dielectric-dependent PBE0 gives amorphous Al0.5Zr0.5O1.5N0.17 on GaN (remark: a learned potential made the glass) a computed Eg of the dielectric of 5.363 eV.
dielectric-dependent PBE0 predicts that amorphous Sc0.6Zr0.4O1.7 on monolayer WSe2 (remark: a learned potential made the glass; this method failed its lab check) has a computed Eg of the dielectric of 5.636 eV.
dielectric-dependent PBE0 gives Ta0.6Nb0.4O1.52N0.65 deposited on GaN (remark: a learned potential made the glass) a computed Eg of the dielectric of 3.501 eV.
dielectric-dependent PBE0 predicts that amorphous Ho0.7Hf0.3O1.65 on 4H-SiC (remark: a learned potential made the glass; 4f levels left out) has a computed Eg of the dielectric of 5.807 eV.
dielectric-dependent PBE0 gives Hf0.6Sm0.4O1.8 deposited on GaN (remark: a learned potential made the glass; 4f levels left out) a computed Eg of the dielectric of 5.967 eV.
dielectric-dependent PBE0 gives Ti0.8Zr0.2O1.22N0.52 deposited on 4H-SiC (remark: a learned potential made the glass) a computed Eg of the dielectric of 3.262 eV.
dielectric-dependent PBE0 gives Al0.9Ta0.1O1.6 deposited on InP (remark: a learned potential made the glass; this method failed its lab check) a computed Eg of the dielectric of 7.156 eV.
dielectric-dependent PBE0 gives Sn0.6La0.4O1.8 deposited on 4H-SiC (remark: a learned potential made the glass) a computed Eg of the dielectric of 4.028 eV.
dielectric-dependent PBE0 predicts that Ti0.7Nb0.3O1.56N0.39 deposited on GaN (remark: a learned potential made the glass) has a computed Eg of the dielectric of 3.604 eV.
dielectric-dependent PBE0 gives ZnN0.18O0.73 deposited on 4H-SiC (remark: a learned potential made the glass) a computed Eg of the dielectric of 2.158 eV.
dielectric-dependent PBE0 gives Zr0.4Si0.6O2 deposited on 4H-SiC (remark: a learned potential made the glass) a computed Eg of the dielectric of 7.749 eV.
dielectric-dependent PBE0 gives amorphous Hf0.6Zr0.4O2 on Ge (remark: a learned potential made the glass; this method failed its lab check) a computed Eg of the dielectric of 5.797 eV.
dielectric-dependent PBE0 gives B0.9Ti0.1O1.55 deposited on GaP (remark: a learned potential made the glass; this method failed its lab check) a computed Eg of the dielectric of 8.672 eV.
dielectric-dependent PBE0 gives amorphous Si0.8Nb0.2O2.1 on 4H-SiC (remark: a learned potential made the glass) a computed Eg of the dielectric of 7.526 eV.
dielectric-dependent PBE0 gives Al0.8Ge0.2O1.6 deposited on Ge (remark: a learned potential made the glass; this method failed its lab check) a computed Eg of the dielectric of 6.796 eV.
dielectric-dependent PBE0 predicts that amorphous Al2Mg2O5 on Ge (remark: a learned potential made the glass; this method failed its lab check) has a computed Eg of the dielectric of 6.592 eV.